DFT results

Compound & Space group & System & Theory & Remark & Result \\
\hline
NiClI & R3m, #160 & two-dimensional crystal, number of layers: 3 & r²SCAN+rVV10 & doubtful & work function 4.47 eV \\
BeGeAs₂ & R3m, #160 & Sb dopant on a Ge site, 1 out of 7 & PET-MAD-S 1.6 (machine-learned potential) & - & substitution energy 1.06 eV \\
Ba₂HfZrO₆ & P4/mmm, #123 & F dopant on an O site (next to 1 Hf and 1 Zr), F doping level: 16.7% & r²SCAN+D3(BJ) & doubtful: the moment doesn't fit the electron count, so bands are partly filled on this k-mesh & computed widest gap near the Fermi level 3.770 eV; computed gap between filled and empty levels 0.000 eV \\
Au2Al & - & (110) film, about 9 Å thick, with Be for the outermost Al & DFT-PBE & doubtful & density of states within about 0.2 eV of the Fermi level 0.302 states/eV per atom \\
LaYZr2O7 & Imma & - & DFT-PBE & - & formation energy -3.49 eV per atom \\
zinc-blende SiGe & - & Ga dopant on a Si site, Ga doping level: 12.5% & DFT-PBEsol & - & lattice constant a 5.574 Å; mean distance from the doped site to its 4 nearest neighbours 2.423 Å; change in volume per atom 0.916 % \\
GeBiSbSe4 & R3m & - & DFT (LDA) & without LO-TO splitting & highest zone-center phonon 209 cm⁻¹ \\
tantalum dioxide(110) surface & I4₁/amd, #141 & thickness t = 5.7 Å & DFT-PBEsol & - & work function 3.79 eV \\
ferroferric oxide & I4₁/amd, #141 & - & DFT-PBE & not the ground state; doubtful & density of states within about 0.4 eV of the Fermi level 0.967 states/eV per atom; spin polarisation near the Fermi level -31.20 % \\
AlIn3Se4 & P1 & sheet, 2 layers & PBE0@PBE & doubtful & ionization energy 6.11 eV \\
HfGeTi₂O₈ & P3, #143 & - & DFT-PBEsol & - & mean electronic relative permittivity 2.733; long-wavelength refractive index (mean over directions) 1.653; birefringence (extraordinary less ordinary index) -0.020 \\
TiNbCN(110) surface & P4/mmm, #123 & thickness t = 4.4 Å & WC & - & density of states within about 0.2 eV of the Fermi level 0.361 states/eV per atom \\
Sn2S3Se & Cm & sheet, 2 layers & DFT (LDA) & doubtful & ionization energy 6.23 eV \\
NbWS₂Se₂ & Pmm2, #25 & Cl dopant on a Se site (next to 1 Nb and 2 W), Cl doping level: 25% & PBE+D3(BJ) & doubtful & density of states within about 0.4 eV of the Fermi level 0.257 states/eV per atom \\
AgCu(001) surface & C2/m, #12 & thickness t = 17.2 Å & DFT-PBEsol & - & density of states within about 0.2 eV of the Fermi level 0.302 states/eV per atom \\
ε-iron monosilicide(001) surface & P2₁3, #198 & thickness t = 6.6 Å & optB86b-vdW & doubtful: it includes the strain energy of another functional's geometry & surface energy 2.75 J/m² \\
AgCuGa₂Se₄ & I-4, #82 & neutral Cu-site vacancy, cell size N_atoms = 32 & DFT-PBEsol & - & mean outward shift of the defect site's first shell of neighbours -0.123 Å; largest shift of a host atom 0.148 Å \\
iron monoboride & - & film with its surfaces parallel to the (001) planes, t ≈ 7 Å, outermost B atoms replaced with Ga & DFT-PBEsol & - & mean distance to the nearest neighbour 2.027 Å; height between the outermost atoms 7.544 Å; distance from a replaced site to the nearest atom of the rest of the film 2.319 Å \\
Ni₃Cu₃Sb₂ & P-4m2, #115 & Bi dopant on a Sb site (next to 8 Cu and 4 Ni), 1 out of 8 & DFT-PBEsol & - & lattice constant a 3.749 Å; lattice constant c 7.574 Å; mean distance from the doped site to its 12 nearest neighbours 2.710 Å; change in volume per atom 1.052 % \\
Cu2NiSn & Pmn21 & (100) surface, 6.4 Å film & DFT-PBE & - & density of states within about 0.2 eV of the Fermi level 0.526 states/eV per atom \\
GeSb2Se2Te2 & - & Bi substituting for Te (site 1 of 2) in a sheet, 1 in 8 & HSEsol & doubtful & net spin moment of the cell 0.966 μB \\
GeSSe & P3m1, #156 & two-dimensional crystal, number of layers: 4 & PET-OMat-S+D3(BJ) (machine-learned potential) & - & cleavage energy 0.34 J/m² \\
IrCoSi₂ & - & film with its surfaces parallel to the (001) planes, t ≈ 9 Å, outermost Ir atoms replaced with Pd & DFT-PBE & - & density of states within about 0.2 eV of the Fermi level 0.460 states/eV per atom \\
GeSi₂N₄ & Pm, #6 & - & DFT-PBE & - & computed widest gap near the Fermi level 3.721 eV; computed gap between filled and empty levels 3.721 eV \\